First-principles data

Au3Sn2Bi2 (space group C2/m, #12) by r2SCAN+rVV10 -> unscreened Drude plasma frequency ħω_p 5.84 eV, lowest principal unscreened plasma frequency 4.64 eV, lowest plasmon energy ħω_pl 10.88 eV, localized surface plasmon resonance quality factor −ε1/ε2 at 633 nm 0.49, total solar absorptance of an opaque surface 29 %, luminous transmittance of a 10 nm thick film 16 %
Ca2Ir2Cu (space group Immm, #71) by r2SCAN meta-GGA -> unscreened Drude plasma frequency ħω_p 4.50 eV, lowest principal unscreened plasma frequency 2.05 eV, lowest plasmon energy ħω_pl 8.99 eV, localized surface plasmon resonance quality factor −ε1/ε2 at 633 nm 0.08, total solar absorptance of an opaque surface 48 %, luminous transmittance of a 10 nm thick film 38 %
La2AgAu4Si3 (space group P-4m2, #115) by r2SCAN meta-GGA -> unscreened Drude plasma frequency ħω_p 4.22 eV, lowest principal unscreened plasma frequency 3.59 eV, lowest plasmon energy ħω_pl 12.73 eV, total solar absorptance of an opaque surface 44 %, luminous transmittance of a 10 nm thick film 24 %, hyperbolic bandwidth 0.00 eV
TaNbNi4Ir2 (space group Amm2, #38) by r2SCAN meta-GGA -> unscreened Drude plasma frequency ħω_p 2.24 eV, lowest principal unscreened plasma frequency 1.72 eV, lowest plasmon energy ħω_pl 15.13 eV, total solar absorptance of an opaque surface 40 %, luminous transmittance of a 10 nm thick film 11 %, hyperbolic bandwidth 0.00 eV
KRh2Se4 (space group P2/m) by r2SCAN+rVV10 -> unscreened Drude plasma frequency ħω_p 1.48 eV, lowest principal unscreened plasma frequency 0.83 eV, lowest plasmon energy ħω_pl 5.14 eV, total solar absorptance of an opaque surface 65 %, luminous transmittance of a 10 nm thick film 35 %, hyperbolic bandwidth 0.00 eV
Ca2Pt3CuSn4 (space group P-4m2, #115) by r2SCAN meta-GGA -> unscreened Drude plasma frequency ħω_p 4.86 eV, lowest principal unscreened plasma frequency 3.39 eV, lowest plasmon energy ħω_pl 12.65 eV, localized surface plasmon resonance quality factor −ε1/ε2 at 633 nm 0.64, total solar absorptance of an opaque surface 36 %, luminous transmittance of a 10 nm thick film 38 %
PdAu6Zn2 (space group C2/m, #12) by r2SCAN meta-GGA -> unscreened Drude plasma frequency ħω_p 6.83 eV, lowest principal unscreened plasma frequency 6.25 eV, localized surface plasmon resonance quality factor −ε1/ε2 at 633 nm 1.6, total solar absorptance of an opaque surface 25 %, luminous transmittance of a 10 nm thick film 40 %, hyperbolic bandwidth 0.00 eV
Zr7Rh2Pt2 (space group Imm2, #44) by r2SCAN meta-GGA -> unscreened Drude plasma frequency ħω_p 2.39 eV, lowest principal unscreened plasma frequency 1.54 eV, lowest plasmon energy ħω_pl 13.99 eV, localized surface plasmon resonance quality factor −ε1/ε2 at 633 nm 0.14, total solar absorptance of an opaque surface 40 %, luminous transmittance of a 10 nm thick film 24 %
CaNi4Cu (space group P-6m2, #187) by r2SCAN meta-GGA -> unscreened Drude plasma frequency ħω_p 4.03 eV, lowest plasmon energy ħω_pl 8.42 eV, localized surface plasmon resonance quality factor −ε1/ε2 at 633 nm 0.47, total solar absorptance of an opaque surface 36 %, luminous transmittance of a 10 nm thick film 26 %, hyperbolic bandwidth 0.00 eV
MoPt3 (space group P4/mmm) by r2SCAN meta-GGA -> unscreened Drude plasma frequency ħω_p 7.14 eV, lowest principal unscreened plasma frequency 5.27 eV, localized surface plasmon resonance quality factor −ε1/ε2 at 633 nm 0.49, total solar absorptance of an opaque surface 28 %, luminous transmittance of a 10 nm thick film 13 %, hyperbolic bandwidth 0.00 eV
NbPd6Cu (space group P4/mmm, #123) by r2SCAN meta-GGA -> unscreened Drude plasma frequency ħω_p 3.98 eV, lowest plasmon energy ħω_pl 8.85 eV, total solar absorptance of an opaque surface 36 %, luminous transmittance of a 10 nm thick film 10 %, hyperbolic bandwidth 0.00 eV, mean imaginary dielectric constant ε₂ due to interband transitions at wavelengths of 800 to 2500 nm 39
Sc3Pd4Al4 (space group Immm, #71) by r2SCAN meta-GGA -> unscreened Drude plasma frequency ħω_p 3.90 eV, lowest principal unscreened plasma frequency 3.20 eV, lowest plasmon energy ħω_pl 13.48 eV, localized surface plasmon resonance quality factor −ε1/ε2 at 633 nm 0.40, total solar absorptance of an opaque surface 36 %, luminous transmittance of a 10 nm thick film 28 %
ScNiCu (space group Cmcm, #63) by r2SCAN meta-GGA -> unscreened Drude plasma frequency ħω_p 4.31 eV, lowest principal unscreened plasma frequency 3.79 eV, lowest plasmon energy ħω_pl 13.34 eV, localized surface plasmon resonance quality factor −ε1/ε2 at 633 nm 0.17, total solar absorptance of an opaque surface 38 %, luminous transmittance of a 10 nm thick film 25 %
Mg2Ag8Au (space group C2/m, #12) by r2SCAN meta-GGA -> unscreened Drude plasma frequency ħω_p 7.44 eV, lowest principal unscreened plasma frequency 7.32 eV, lowest plasmon energy ħω_pl 7.26 eV, localized surface plasmon resonance quality factor −ε1/ε2 at 633 nm 5.1, total solar absorptance of an opaque surface 13 %, luminous transmittance of a 10 nm thick film 52 %
Pd3Ag (space group Pm-3m) by r2SCAN meta-GGA -> unscreened Drude plasma frequency ħω_p 6.47 eV, lowest plasmon energy ħω_pl 7.36 eV, localized surface plasmon resonance quality factor −ε1/ε2 at 633 nm 0.61, total solar absorptance of an opaque surface 30 %, luminous transmittance of a 10 nm thick film 26 %, mean imaginary dielectric constant ε₂ due to interband transitions at wavelengths of 800 to 2500 nm 30
CeMgRuRh (space group Pmmm, #47) by r2SCAN meta-GGA -> unscreened Drude plasma frequency ħω_p 4.81 eV, lowest principal unscreened plasma frequency 4.35 eV, lowest plasmon energy ħω_pl 12.50 eV, total solar absorptance of an opaque surface 42 %, luminous transmittance of a 10 nm thick film 18 %, hyperbolic bandwidth 0.00 eV